Formula, Space group, System, Method, Remark, Result
(O2)_i in amorphous In–Ga–Zn–O (In:Ga:Zn = 1:2:1), -, "void-adjacent site where it sits as triplet O2 in charge state 0, neither O bonded to a metal", DD-PBE0, "a learned potential made the glass; not checked against measurements, and a related check on crystals missed; one site in one model", defect correlation energy U_eff 0.31 eV
reaction Al(iPr-amd)* → Al* + iPr-amd* on Al-terminated θ-CuAl2(001), -, "iPr-amd: N,N'-diisopropylacetamidinate", harmonic transition-state theory on RPBE//rev-vdW-DF2, "no saddle, as the path falls straight to the products", "base-10 logarithm of the forward reaction rate constant in s⁻¹ at 200 °C 12.4; base-10 logarithm of the forward reaction rate constant in s⁻¹ at 300 °C 12.6; base-10 logarithm of the forward reaction rate constant in s⁻¹ at 400 °C 12.8; 300 °C reverse rate constant per site at unit coverages, log10(k/s⁻¹) 4.4"
the reaction Ti(CH3)2(Cp)* → Ti(CH3)(Cp)* + CH3* on Al-terminated Al3Ti(110), -, -, harmonic transition-state theory on RPBE//rev-vdW-DF2, -, "base-10 logarithm of the forward reaction rate constant in s⁻¹ at 200 °C 12.2; base-10 logarithm of the forward reaction rate constant in s⁻¹ at 300 °C 12.4; base-10 logarithm of the forward reaction rate constant in s⁻¹ at 400 °C 12.4; 300 °C reverse rate constant per site at unit coverages, log10(k/s⁻¹) 9.0"
Pd2Si, P-62m, "O trapped at a vacancy of Si, the lowest of the inequivalent Si sites, O next to 1 Si, host Si displaced off the lattice sites", RPBE on rescaled r²SCAN geometries, not checked against measurements, "vacancy trapping energy of interstitial oxygen neglecting zero-point energy (positive when trapping is favorable) 0.56 eV; O–vacancy binding energy (relative to interstitial O, positive for attraction, with r2SCAN ZPE correction) 0.57 eV"
splitting of surface-bound IrO into adsorbed iridium and oxygen atoms on Ir(111), -, -, optB88-vdW//rev-vdW-DF2, the same calculation in rev-vdW-DF2 missed its lab check; a much lower path may exist, activation barrier relative to the adsorbed reactant 1.69 eV
low-cristobalite SiO2 (101) facet terminated by single silanols at 4.9/nm², -, -, r²SCAN on r²SCAN+rVV10 geometries, -, "optical dielectric constant ε_∞ at the center of a thin slab, perpendicular to the surface 2.2"
the gas-phase ion-pair formation e⁻ + TeCl(NCO) → TeCl⁺ + NCO⁻ + e⁻, -, -, B2GP-PLYP-D3(BJ)//ωB97X-D3(BJ), not checked against measurements, 0 K thermochemical threshold energy 7.79 eV
gaseous GaH(AsH3), -, name: (arsine)hydridogallium, ωB97M-V without VV10//ωB97X-D3(BJ), -, dipole moment 1.69 D
corundum (aluminum(III) oxide), -, P on the O site (P_O), HSE06, the host's gap may be too narrow; not checked against measurements, (5+/4+) charge transition level above the VBM 2.23 eV; (5+/4+) charge transition level below the CBM 5.88 eV; (4+/3+) charge transition level above the VBM 2.93 eV; (4+/3+) charge transition level below the CBM 5.18 eV; (3+/+) charge transition level above the VBM 3.53 eV; (3+/+) charge transition level below the CBM 4.58 eV
"(Ca, Hf)-codoped w-AlN with Ca on 8.33% and Hf on 8.33% of cation sites", -, "(0001) film, -2% biaxial strain, one Al40Ca4Hf4N48 SQS", PBEsol, the same calculation in r2SCAN+rVV10 missed its lab check, k_t^2 5.4 %
clean Mo(110), -, "surface Mo atom (bonded to H and 10 Mo, and to C of the adsorbate; level with the adsorbate-free surface's top heavy atom; one of 2 alike) beside the adsorbed product of the step Pt(MeCp)Me3 → Pt(MeCp)Me2* + Me*, at a coverage of 0.89/nm²", r²SCAN+rVV10, the product may have lower forms, internuclear distance of the molybdenum-hydrogen bond 2.14 Å; lower end of the Mo–Mo bond-length range 2.65 Å; longest Mo–Mo bond length 3.18 Å; r(Mo_surf–C_ads) 2.39 Å
amorphous In-Ga oxide (In:Ga = 1:1), -, "In atom (bonded to 7 O; to 6 O without the defect; 3.18 Å from the defect) at interstitial H (charge +1; as a hydroxyl; nearest metals In at 2.7 Å, In at 2.7 Å, In at 2.9 Å, Ga at 2.9 Å and In at 3.0 Å)", HSE06 on r²SCAN geometries, "such values missed their lab check, which had only other elements; a learned potential made the glass", nuclear quadrupole interaction constant C_Q(¹¹⁵In) -199 MHz
a-HfO2/a-SiO2 between TiN(001) electrodes with 1.7 extra O atoms per nm², -, O atom (bonded to 3 Hf at 2.06 to 2.15 Å; 3.6 Å from the defect's centre; 4.5 Å into the amorphous HfO2 from the electrode's outer plane) at Ti on Hf's site (2.1 Å into the amorphous HfO2 from the electrode's outer plane) in a stack, PBEsol ΔSCF on r²SCAN geometries, atoms' shifts narrowly missed their lab check; one small model of the interface; includes a wider rearrangement of the stack; the oxide's binding energies are probably too high, "O 1s BE (vs. E_F, calibrated to one measured line) 531.16 eV"
"amorphous multicomponent oxide with In, Ga and Zn cations in a mole ratio of 4:2:3", -, "Zn atom (neighbours O at 1.91, 1.92, 2.02 and 2.02 Å; nearest metal In at 2.88 Å), quenched sample no. 1, free of defects", r²SCAN ΔSCF, not checked against measurements; a learned potential made the glass, "Zn 2p chemical shift in binding energy, referenced to the average of all Zn sites in the defect-free film 0.16 eV"
ZB AlN containing 25% magnesium and 12.5% tantalum (cation basis), -, "zero stress, one Al30Mg12Ta6N48 special quasirandom structure (SQS)", LDA, not checked against measurements, a-axis lattice constant 4.476 Å
two-atom system of uncharged Ar and Sb in free space, -, lowest-energy electronic state found, scalar-relativistic r²SCAN, -, HOMO eigenvalue at an interatomic distance of 1.2 Å -3.36 eV; HOMO eigenvalue at an interatomic distance of 1.3 Å -3.36 eV; HOMO eigenvalue at an interatomic distance of 1.4 Å -3.38 eV; HOMO eigenvalue at an interatomic distance of 1.5 Å -3.43 eV; HOMO eigenvalue at an interatomic distance of 1.6 Å -3.49 eV; HOMO eigenvalue at an interatomic distance of 1.8 Å -3.63 eV
acid-promoted hydrolysis of the Si–C linkage in Si(OH)3–C(SiH3)3 (model compound for SiC or SiCO) with aqueous H3O⁺, -, "3 extra explicit H2O, [etchant] = 1 M, direct, adduct-free alternative to the lowest pathway found", ωB97M-V/SMD//B3LYP-D4, "this method missed its lab check; probably too high, as the hydronium must stay beside the bond", ΔG‡ at 25 °C (maximum rise in G from the reactants or any prior minimum) 180.2 kJ/mol
non-crystalline In-Zn oxide of metal composition In:Zn = 2:1, -, metal with a share of the trapped electrons at interstitial H (charge -1; with two electrons trapped on metals), r²SCAN ΔSCF, not checked against measurements; a learned potential made the glass; most sites may ionize in a larger cell; some sites aren't minima in HSE06; most sites include a lasting rearrangement of the glass; most sites are probably less stable than at charge +1, "intersite spread in the chemical shift of the In 3d photoelectron binding energy (1σ, restricted to the 13 sites where that atom is In) 0.21 eV"
the gas-phase reaction Ga(dmap) + H2O → Ga(OH) + Hdmap, -, dmap: 1-dimethylamino-2-propoxo, PBE0-D3(BJ), not checked against measurements; the saddle lies below the separated products; the reactants first form a complex; the barrier from the reactants' complex may be much higher, "ΔH^‡ at 298 K for one step, referenced to isolated reactants -19.0 kJ/mol; entropy of the transition state relative to the separated reactants at 298 K and 1 bar, single step -161 J/(mol K)"
clean GaAs (111)B substrate with the (2×2) surface structure, -, "reaction As2(g) → As2* (adsorption of a growth species), A = 1.66 nm² per surface cell", RPBE//r²SCAN+rVV10, not checked against measurements; a bond of the slab itself opens, ΔE_ads (negative when energetically favorable) -0.16 eV
reaction Ru(PhEt)(chd)(g) + 4 N2H4(g) → Ru(s) + C6H6(g) + 8 HCN(g) + 10 H2(g), -, "PhEt: ethylbenzene, chd: 1,3-cyclohexadiene", RPBE//rev-vdW-DF2, "this method missed its lab check, putting depositions too far uphill", electronic contribution to the reaction energy 7.68 eV; Gibbs free energy change at 200 °C for gaseous reactants and products each at 1 bar -4.50 eV; Gibbs free energy change at 300 °C for gaseous reactants and products each at 1 bar -6.46 eV; Gibbs free energy change at 400 °C for gaseous reactants and products each at 1 bar -8.46 eV
"(Zn, Si)-codoped w-AlN with Zn on 8.33% and Si on 8.33% of cation sites", -, "(0001) film, -2% biaxial strain, one Al40Zn4Si4N48 SQS", LDA, not checked against measurements, a-axis lattice constant 3.022 Å; c-axis length 5.016 Å
the gas-phase reaction ZrMe → Zr + Me, -, -, PBE0-D3(BJ), a ground state's spin is unsure, Zr-C bond length to the leaving ligand in the reactant 2.158 Å; sum of Wiberg-Mayer bond orders to the leaving ligand 1.01; relaxed force constant of the breaking bond 191 N/m; QTAIM charge of the leaving ligand in the reactant -0.54 e; electronic dissociation energy to unrelaxed fragments 302 kJ/mol
"Ge(GeH3)(OH)2-GeH3 + Cl2 reaction in water (Ge–Ge bond oxidation, Ge cluster model)", -, "microsolvated by 3 additional waters, 1 mol/L etchant, concerted oxidation", PBE0-D3(BJ)/SMD//B3LYP-D4, this method missed its lab check; ωB97M-V's barriers for Ge and SiGe are far above those from measured etch rates, ΔG‡ at 25 °C (maximum rise in G from the reactants or any prior minimum) 59.2 kJ/mol; log10(k_Eyring/s⁻¹) per bond at 25 °C with 1 mol/L etchant 2.4